DFT results

- CuAlSSe (I-42d), statistically disordered mixed crystal: HSE calculated energy band gap 2.67 eV